Computed values

* MgSc4ZnO8 (R3m), B substituting for Zn, 1 in 4: r²SCAN lattice parameter a 6.152 angstrom, unit-cell parameter c 15.11 angstrom, average distance from the dopant site to its 4 nearest neighbors 1.795 angstrom, ΔV/V (per-atom volumes) -0.119 %
* LaRhAl2, (001) film, about 11 Å thick (on the ordered crystal's own axes): r²SCAN mean density of states in a window of roughly ±0.2 eV centred on EF 0.616 states/eV per atom
* tetragonal Nb1 Rh3 Ti2 (#123), (110) facet, 8.2 Å slab: HSE06 calculated band gap 0.00 eV
* orthorhombic Be1 Cd3 Se2 Te2 (#35): PBEsol (remark: doubtful) mean electronic dielectric constant ε∞ 8.220, long-wavelength refractive index n∞ averaged over polarisation directions 2.867
* orthorhombic O8 Si1 Ti1 Zr2 (#35), neutral vacancy on the Ti sublattice (V_Ti), 48-atom supercell: HSE06 mean radial shift ⟨Δr⟩ of the defect's first neighbours (negative if inward) 0.160 angstrom, maximum host-atom displacement 0.296 angstrom
* tetragonal Co4 P2 Zr1 (#136), (001) facet, 3.5 Å slab: HSE06 (remark: doubtful) valence band maximum below the vacuum level 4.35 eV
* Ir1 Ti1, (010) surface slab, t_film ≈ 8 Å, surface ∥ parent {110}_tet, Co replacing the outermost Ir: MS-PBEl mean density of states in a window of roughly ±0.2 eV centred on EF 1.062 states/eV per atom
* TiSiC2 (R3m), (11-20) surface, 4.8 Å film: PBEsol surface energy per unit area 2.38 J m-2
* 2H-TaSe2 (#194), La-on-Ta substitution (La_Ta), on 1 of 8 sublattice sites: HSE06+D3(BJ) (remark: doubtful: the cells may differ in a second way, such as a distortion that only some of them made, so their differences needn't come from the stated change) mean density of states in a window of roughly ±0.4 eV centred on EF 0.281 states/eV per atom
* In3Ga3STe5 (Cm): LDA me* 0.25 m_e
* tetragonal ordered Hf0.875Ti0.125C (#123), neutral vacancy on the Hf sublattice (V_Hf) (site 4 of 4), supercell size: 32 atoms, reference: pure elements: r²SCAN energy of formation 9.55 eV
* orthorhombic Ir1 O8 V2 W1 (#44), (100) facet, 9.8 Å slab: EV93 mean density of states in a window of roughly ±0.2 eV centred on EF 0.193 states/eV per atom, spin polarization near EF 0.59 %, largest local magnetic moment (spin contribution) 1.635 μB